Computed values

r2SCAN meta-GGA run on TaNb4TiC6 [P1], phosphorus atom occupying a carbon lattice site (P_C) (next to 3 Nb, 1 Ta and 2 Ti), substituted fraction x = 1/18 finished: average DOS within approximately ±0.4 eV of the Fermi level = 0.326 states/eV per atom
r2SCAN meta-GGA run on VHf3CN3 [Amm2], neutral vanadium vacancy (Vac_V), 32-atom supercell finished: average DOS within approximately ±0.4 eV of the Fermi level = 0.212 states/eV per atom, spin polarisation near the Fermi level = 5.86 %, net μ_spin per cell = 4.807 μB, largest atomic spin magnetic moment = 1.648 μB
GGA-PBEsol run on TaNiGe [Pnma], (100) surface, 12.4 Å film finished: workfunction = 4.87 eV
B1WC run on rock-salt BaO finished: computed largest energy gap near the Fermi level = 3.130 eV, computed gap between the highest occupied and lowest unoccupied levels = 3.130 eV; vs experiment: band gap = 3.9 eV
r2SCAN meta-GGA run on Ti5Ru4Pd [P4/mmm], (110) surface, 8.7 Å film finished: average nearest-neighbor distance ⟨d_NN⟩ = 2.559 Å, film thickness (nucleus to nucleus) = 6.731 Å, shortest interatomic contact = 2.430 Å
HSE06 hybrid DFT run on RhNb5 [P2/m] finished: computed band gap = 0.00 eV
PET-OMat-S (machine-learned potential) run on Sn2Ge2Si3 [Cm], neutral Si vacancy (site 6 of 6), 42-atom cell, from the pure elements (remark: doubtful: a label or description may not fit the structure that was computed) finished: defect formation energy = 1.44 eV
GGA-PBEsol run on GaAuCa2 [Amm2] (remark: without LO-TO splitting) finished: top zone-centre optical mode = 196 1/cm
r2SCAN meta-GGA run on ZnCuIrSr [R3m], (11-20) facet, 8.6 Å thick layer finished: surface energy = 1.14 J m-2
GGA-PBEsol run on TiSiO4 [P21/c], (010) surface, 8.8 Å film finished: surface energy = 0.87 J m-2
r2SCAN meta-GGA run on Cu7Ag [P4/mmm], (110) facet, 5.5 Å thick layer finished: average nearest-neighbor distance ⟨d_NN⟩ = 2.483 Å, film thickness (nucleus to nucleus) = 4.136 Å, shortest interatomic contact = 2.437 Å
HSE06 hybrid DFT run on MgNi3 [P-4m2] finished: formation enthalpy = 0.02 eV per atom
HSE06 hybrid DFT run on AgLaSrSe3 [P21/m], (100) facet, 15.3 Å thick layer finished: computed smallest direct gap = 2.109 eV
HISS+SOC run on Ga3Al2PSb4 [R3m], (11-20) surface, 6.4 Å film (remark: doubtful: this k-mesh is coarse for a metal) finished: CBM depth below vacuum = 4.68 eV
optPBE-vdW run on Ni3PdZr3P4 [Pm] finished: computed band gap = 0.00 eV
rVV10 run on HfNAt [Pmmn] finished: B_0 = 46 GPa